Simulation summary

cobalt-containing Σ = 7 (321)[-111] symmetrical tilt boundary in face-centred cubic Ir, on Ir sites, solute coverage 1.21 atoms/nm² | r²SCAN | closest Co-Ir approach 2.69 Å | net atomic charge of the Co solute from Bader analysis 0.62 e | grain boundary expansion relative to the clean boundary, measured along the boundary normal -0.02 Å | Co solute magnetic moment 1.99 Bohr magnetons